Computed values

| compound | symmetry | case | theory | result | lab value |
|---|---|---|---|---|---|
| rhombohedral graphite (C) | R-3m | started as C2/m | GFN1-xTB (tight binding) | bulk modulus 180 GPa | C (diamond, Fd-3m): bulk modulus = 443 GPa |
| CuBiTe$_2$ | R3m, rhombohedral | external pressure of 3 GPa | PBE+D3(BJ) | density of states within about 0.2 eV of the Fermi level 0.358 states/eV per atom; mean Fermi velocity 4.294 10⁵ m/s | - |